Computed values

HSE06 run on AlN (aluminium nitride), defect pair of Y at the Al position and a N vacancy (YAl–VN), charge -2, spin 1/2, about Cs symmetry, nucleus: N with 4 Al at 1.86 to 1.99 Å, 3.53 Å from the atom with the most spin, mean of 2 alike (remark: the sign means little, as η is near 1) finished: ¹⁴N NQCC = -0.27 MHz, quadrupole asymmetry parameter = 0.92